DFT results

| Crystal | Symmetry | Case | Method | Mean distance from B to 3 N neighbours (for the defect's B) [Å] |
|---|---|---|---|---|
| wurtzite AlN | P63mc | B on Al's site next to a vacancy of N, charge +3, Cs symmetry | HSE06 at r2SCAN's lattice | 1.523 |